With r2SCAN molecular dynamics, we obtain for one impact of a neutral 25 eV O atom on reconstructed bare β-Si3N4(0001) (at normal incidence, lateral offsets 1.78 Å from N (0.8 Å down from the top) and 0.46 Å from Si (1.9 Å down from the top), surface at 0 K) (remark: not checked against measurements; one trajectory, not a mean) a relaxed depth d of the O that remains, measured down from the host's highest atom of -0.4 angstrom, a number of lost slab bonds between the atoms that remain, after relaxing of 1 and a number of new slab bonds among the atoms that stay, after relaxing of 0.00.